{"compound": "near-interfacial C_i defect in an a-HfO2/a-InGaZn4O7 stack", "system": "1.1 Å into the amorphous InGaZn4O7 from interface 2, bonded to 3 O at charge +4, bonded to 1 In + 2 O at charge 0", "method": "HISS", "remark": "one site in one model; one charge is only metastable; includes a wider rearrangement of the stack; the defect moves or rebonds away from this site; not converged with the cell's size; its depth differs with its charge; the same calculation in HSE06 missed its lab check", "transition level above valence band of amorphous InGaZn4O7 (+2/+1) [eV]": 4.72}